Calculated properties

Within r2SCAN, Al₆MoO₁₂ (#148) (+1.12% shear strain between [11-20] and [1-100]) is found to have a strain-induced change in total energy of 0.473 meV atom⁻¹ and a τ_shear of 1.504 GPa.